The (010) surface plane of Ca$_{3}$Pt$_{4}$Si$_{2}$ [C2/m] (film thickness 6.4 Å) was studied in r2SCAN+SOC, where its surface energy γ equals 1.18 J m⁻².

The (001) surface of SrLaAgSe3 [P21/m] (9.7 Å film) was studied in r2SCAN (remark: doubtful: it includes the strain energy of another functional's geometry), where its surface energy γ equals 0.40 J m⁻².

Cu$_{3}$In [I4/mmm] was studied in r2SCAN, where its V/N equals 13.8 A^3/atom.

InAlB$_{4}$N$_{6}$ [P3m1] was studied in PBEsol, where its compression modulus equals 258 GPa.

The (10-10) surface of PdAuIn2 [P-3m1] (14.5 Å film) was studied in r2SCAN, where its surface energy γ equals 0.76 J m⁻².

ordered ZnSe$_{0.25}$S$_{0.75}$ [Cm] was studied in PET-OMat-S (machine-learned potential), where its compression modulus equals 64 GPa.

Within PBEsol, Cr on the Fe site (Cr$_{\mathrm{Fe}}$) in MnFe$_{2}$Pt$_{2}$Ni$_{5}$ [C2/m] (1-in-6 replacement) (remark: doubtful) is found to have an electronic density of states near the Fermi level (within about 0.4 eV) of 1.041 states/eV per atom, a spin polarisation of the electronic states near the Fermi level of -27.24 %, a total magnetization of the cell of 31.04 μ_B and a largest local spin magnetic moment μ$_{spin}$ of 3.086 μ_B.

An ultrathin sheet of InSe$_{2}$ [C2/m] (3L) was studied in HSE06+D3, where its cleavage energy E$_{cl}$ equals 0.26 J m⁻².

Within PBEsol, Mg$_{5}$Ni [P4/mmm] is found to have an electronic density of states near the Fermi level (within about 0.2 eV) of 0.439 states/eV per atom.

Within HSE03+SOC, the (110) surface of Zr2MoAu [P4/mmm] (4.8 Å film) (remark: doubtful) is found to have an electronic density of states near the Fermi level (within about 0.2 eV) of 0.679 states/eV per atom.

The (101) surface plane of Ta$_{5}$Fe [P4/mmm] (film thickness 12.1 Å) was studied in mBEEF, where its total magnetic moment per atom equals 0.13 μB per atom.

Al$_{4}$InP$_{2}$Sb$_{3}$ [Imm2] was studied in HSE12s, where its calculated band gap equals 1.32 eV.

Within r2SCAN, YTaO$_{4}$ [I4$_{1}$md] is found to have an effective mass of electrons of 1.04 mₑ.

A neutral Ni-on-P antisite in YbNi4P2 [P42/mnm] (28-atom cell) was studied in HSE06, where its electronic density of states near the Fermi level (within about 0.4 eV) equals 0.524 states/eV per atom.

A neutral Rh vacancy (next to 12 Rh) in Rh3Cu [P-6m2] (36-atom cell) was studied in r2SCAN, where its average outward relaxation of the first-neighbor shell around the defect equals -0.059 Å and its maximum host-atom displacement Δr$_{max}$ equals 0.074 Å.

Within PBEsol, Mn on the vanadium site (Mn$_{\mathrm{V}}$) in L12 VRh$_{3}$ (1-in-8 replacement) is found to have a substitutional energy of 1.16 eV.

Within r2SCAN, Fe3O4 [Cmcm] (remark: not the ground state) is found to have an electronic density of states near the Fermi level (within about 0.4 eV) of 0.307 states/eV per atom, a spin polarisation of the electronic states near the Fermi level of -96.01 % and a largest local spin magnetic moment μ$_{spin}$ of 3.948 μ_B. Experimentally, Fe3O4 (Fd-3m) has an ordered moment of 3.6 μB (single crystal, for Fe, 298 K, B (octahedral) site, possibly 1.2% Ti, room temperature uncertain).

Mg substituting for Au in CuPd6AuSn4 [P-3m1] (1 in 4) was studied in BEEF-vdW, where its electronic density of states near the Fermi level (within about 0.4 eV) equals 0.334 states/eV per atom.

Within r2SCAN+D3(BJ), an ultrathin sheet of WMoVSe$_{6}$ [Cm] (layer count 1) is found to have a formation energy from the elements of -0.63 eV atom⁻¹.

A neutral S vacancy (V$_{\mathrm{S}}$) in HfTaSSe$_{3}$ [P3m1] (24-atom cell, μ$_{i}$ = μ$_{i}$(pure element)) was studied in rVV10, where its E$_{form}$ equals 2.91 eV.

A neutral O interstitial (O$_{\mathrm{i}}$) in Rh$_{3}$Pt [I4/mmm] (Pt-rich limit, 32-atom supercell) was studied in r2SCAN+D3(BJ), where its E$_{form}$ equals 1.54 eV.

Within PBEsol+DMFT, a (010)-oriented slab of MgNi$_{5}$ (thickness of about 11 Å, with substitution of the outermost Ni by Pt) is found to have a calculated band gap of 0.00 eV.

Eu$_{2}$O$_{2}$S [P$\bar{3}$m1] was studied in PBEsol, where its total magnetic moment per atom equals 2.40 μB per atom.

An ultrathin sheet of tetragonal BiOCl [P4/nmm] (layer count 1) was studied in LDA, where its electron affinity χ equals 5.02 eV.

CoNi$_{4}$ [R$\bar{3}$m] was studied in PBEsol, where its compression modulus equals 233 GPa.

Within PBEsol, the (001) surface plane of Au$_{4}$Al [P2$_{1}$3] (film thickness 3.5 Å) (remark: doubtful) is found to have an electronic density of states near the Fermi level (within about 0.2 eV) of 0.293 states/eV per atom.

Within r2SCAN, Se substituting for S (site 2 of 2) in Cu2HgSnS3Te [Cm] (1 in 12) is found to have a cell parameter a of 8.159 Å, a b lattice parameter of 8.153 Å, a c-axis lattice parameter of 6.938 Å, an average distance from the impurity site to the 4 nearest atoms of 2.554 Å and a change in average atomic volume of 0.912 %.

A neutral Ge-on-P antisite in La6GeP2Te3 [P-1] (36-atom cell) was studied in PBEsol, where its electronic density of states near the Fermi level (within about 0.4 eV) equals 0.363 states/eV per atom.

An ultrathin sheet of ZrSnSe$_{4}$ [C2/m] (layer count 1) was studied in LDA, where its electronic density of states near the Fermi level (within about 0.2 eV) equals 0.226 states/eV per atom.

ordered GaSe$_{0.75}$S$_{0.25}$ [C2/m] was studied in r2SCAN+rVV10 (remark: doubtful), where its effective mass of electrons equals 0.21 mₑ.

The (101) surface plane of Fe$_{3}$Co$_{2}$ [P4/mmm] (film thickness 11.0 Å) was studied in HSE06, where its electronic density of states near the Fermi level (within about 0.2 eV) equals 0.195 states/eV per atom, its spin polarisation of the electronic states near the Fermi level equals -5.49 % and its largest local spin magnetic moment μ$_{spin}$ equals 3.349 μ_B.

Within PBEsol, Hf6Al2N [Fm-3m] is found to have a formation energy from the elements of -0.59 eV atom⁻¹.